Within PET-OMat-S+D3(BJ) (machine-learned potential), a neutral V<sub>N</sub> center (next to 3 Ge) in ordered Ge<sub>1.5</sub>Si<sub>1.5</sub>N<sub>4</sub> (P-6) (28-atom host supercell, chemical potentials taken from the elemental phases) is found to have an E<sub>form</sub> of 2.73 eV.
A neutral V<sub>Ti</sub> center in TiTaC<sub>2</sub> (Pmm2) (32-atom host supercell, chemical potentials taken from the elemental phases) was studied in SevenNet-l3i5 (machine-learned potential), where its E<sub>form</sub> equals 5.39 eV.
A neutral V<sub>Ge</sub> center (site 5 of 5) in ordered Sn<sub>0.2</sub>Ge<sub>0.8</sub> (Cm) (30-atom supercell, Ge-rich conditions) was studied in PBE (remark: doubtful: it includes the strain energy of another functional's geometry), where its E<sub>form</sub> equals 1.51 eV.
Within r²SCAN, a neutral V<sub>Mg</sub> center in MgRuSn<sub>4</sub> (I4/mcm) (24-atom host supercell, chemical potentials taken from the elemental phases) (remark: doubtful) is found to have an E<sub>form</sub> of 0.73 eV.
A neutral In<sub>Al</sub> center (site 2 of 3) in ordered In<sub>0.5</sub>Al<sub>1.5</sub>O<sub>3</sub> (R3) (40-atom host supercell, chemical potentials taken from the elemental phases) was studied in RPBE (remark: doubtful: it includes the strain energy of another functional's geometry), where its E<sub>form</sub> equals 5.03 eV.
Within r²SCAN, a neutral Al<sub>Co</sub> center in CoAl<sub>2</sub>O<sub>4</sub> (Fd-3m) (56-atom host supercell, chemical potentials taken from the elemental phases) is found to have an E<sub>form</sub> of -2.50 eV.
Within r²SCAN, a neutral V<sub>Au</sub> center in PdAu (R-3m) (32-atom supercell, Pd-rich conditions) (remark: doubtful) is found to have an E<sub>form</sub> of 1.04 eV.
Within r²SCAN+D3(BJ), a neutral H<sub>i</sub> center in Sn<sub>3</sub>SSe<sub>5</sub> (P31m) (27-atom host supercell, chemical potentials taken from the elemental phases) is found to have an E<sub>form</sub> of 0.58 eV.
The V_Te[0] defect (site 4 of 6) in Mo₄SSeTe₆ (Pm) (24 atoms per supercell, pure elements as reference) was studied in rev-vdW-DF2, where its E<sub>form</sub> equals 2.54 eV.
Within PBEsol, a neutral V<sub>Te</sub> center (next to 2 Cd and 2 Mg) in MgCdHgTe<sub>3</sub> (Imm2) (30-atom host supercell, chemical potentials taken from the elemental phases) is found to have an E<sub>form</sub> of 2.66 eV.
A neutral Li<sub>i</sub> center in ferroelectric LiNbO<sub>3</sub> (40-atom host supercell, chemical potentials taken from the elemental phases) was studied in PBEsol (remark: doubtful: it includes the strain energy of another functional's geometry), where its E<sub>form</sub> equals -0.74 eV.
A neutral V<sub>Al</sub> center in PtInAl (I-4m2) (biaxially strained by +3.6% in the (001) plane, supercell of 24 atoms, pure-element chemical potentials) was studied in PBEsol (remark: doubtful), where its E<sub>form</sub> equals 2.04 eV.
A neutral Bi<sub>Sb</sub> center in a sheet of SnBiSbTe<sub>4</sub> (28-atom host supercell, chemical potentials taken from the elemental phases) was studied in PBEsol (remark: doubtful: it includes the strain energy of another functional's geometry), where its E<sub>form</sub> equals -0.29 eV.
Within r²SCAN, a neutral Ti<sub>Ta</sub> center in Ta<sub>2</sub>TiC<sub>3</sub> (Immm) (30-atom host supercell, chemical potentials taken from the elemental phases) is found to have an E<sub>form</sub> of -0.76 eV.
A neutral V<sub>O</sub> center (site 1 of 6) in MgZn<sub>2</sub>O<sub>3</sub> (P3m1) (36-atom host supercell, chemical potentials taken from the elemental phases) was studied in LDA (remark: doubtful: it includes the strain energy of another functional's geometry), where its E<sub>form</sub> equals 6.11 eV.
Within PBEsol, a neutral V<sub>Co</sub> center in Ti<sub>3</sub>Co<sub>3</sub>Ge<sub>2</sub>Si (P3) (27-atom host supercell, chemical potentials taken from the elemental phases) is found to have an E<sub>form</sub> of 1.91 eV.
Within PBEsol, a neutral H<sub>i</sub> center in β-tin Si (I4<sub>1</sub>/amd) (32-atom host supercell, chemical potentials taken from the elemental phases) is found to have an E<sub>form</sub> of 0.72 eV.
A neutral V<sub>Pt</sub> center in BaPtP (P2<sub>1</sub>3) (24-atom host supercell, chemical potentials taken from the elemental phases) was studied in PET-OMAD-S (machine-learned potential), where its E<sub>form</sub> equals 1.82 eV.
A neutral Li<sub>i</sub> center in CuPt-ordered InP<sub>0.5</sub>As<sub>0.5</sub> (28-atom host supercell, chemical potentials taken from the elemental phases) was studied in LDA (remark: doubtful: it includes the strain energy of another functional's geometry), where its E<sub>form</sub> equals -0.73 eV.
Within AM05, a neutral V<sub>Ti</sub> center in C54 TiSi<sub>2</sub> (36-atom supercell, Si-rich conditions) (remark: doubtful: it includes the strain energy of another functional's geometry) is found to have an E<sub>form</sub> of 2.16 eV.
A neutral S<sub>Se</sub> center in SnSSe (P6<sub>3</sub>mc) (+1.6% biaxial strain in the (0001) plane of the ordered structure, 24-atom supercell, referenced to the pure elements) was studied in LDA (remark: doubtful: it includes the strain energy of another functional's geometry), where its E<sub>form</sub> equals -0.22 eV.
Within WC, a neutral Cd<sub>Au</sub> center in AuCd (R-3m) (32-atom supercell, Au-rich conditions) (remark: doubtful: it includes the strain energy of another functional's geometry) is found to have an E<sub>form</sub> of 0.30 eV.
Within PBEsol, a neutral H<sub>i</sub> center in ordered InP<sub>0.2</sub>As<sub>0.8</sub> (Cm) (30-atom host supercell, chemical potentials taken from the elemental phases) (remark: doubtful) is found to have an E<sub>form</sub> of 1.05 eV.
A neutral V<sub>Mo</sub> center (11-fold site) in Mo<sub>3</sub>Al<sub>8</sub> (C2/m) (33-atom supercell, Al-rich conditions) was studied in r²SCAN, where its E<sub>form</sub> equals 1.35 eV.
Within r²SCAN, a neutral O vacancy (4-fold site) in CuGaGe2O6 (R3) (40-atom cell, from the pure elements) (remark: doubtful: it includes the strain energy of another functional's geometry) is found to have an E<sub>form</sub> of 3.52 eV.
Within PW91, the V_Al[0] defect (6-fold site) in Al₂GaInO₆ (Cm) (30 atoms per supercell, pure elements as reference) (remark: doubtful: it includes the strain energy of another functional's geometry) is found to have an E<sub>form</sub> of 12.08 eV.
Within PBEsol+D3(BJ), a neutral V<sub>Li</sub> center (9-fold site) in Li<sub>3</sub>Bi (P6<sub>3</sub>/mmc) (24-atom supercell, Li-rich conditions) is found to have an E<sub>form</sub> of 1.50 eV.
A neutral V<sub>Si</sub> center (site 3 of 4) in Si<sub>7</sub>C (P-4m2) (32-atom supercell, C-rich conditions) was studied in LAK (remark: doubtful: it includes the strain energy of another functional's geometry), where its E<sub>form</sub> equals 3.97 eV.
Within PBEsol, a neutral Hf vacancy (next to 4 S, 1 Se and 4 Si) in Hf3ZrSi4Se2S2 (Cm) (48-atom cell, from the pure elements) (remark: doubtful) is found to have an E<sub>form</sub> of 5.04 eV.
Within PBE, a neutral V<sub>Si</sub> center (5-fold site) in BaIn<sub>4</sub>Si<sub>3</sub> (P4/mmm) (32-atom host supercell, chemical potentials taken from the elemental phases) is found to have an E<sub>form</sub> of -0.14 eV.
Within PBE, a neutral V<sub>N</sub> center (site 2 of 6) in ordered Ga<sub>0.5</sub>Al<sub>0.5</sub>N (Cm) (24-atom host supercell, chemical potentials taken from the elemental phases) (remark: doubtful: it includes the strain energy of another functional's geometry) is found to have an E<sub>form</sub> of 3.30 eV.
A neutral V<sub>As</sub> center in B1 AlAs (54-atom supercell, Al-rich conditions) was studied in LAK (remark: doubtful), where its E<sub>form</sub> equals 0.40 eV.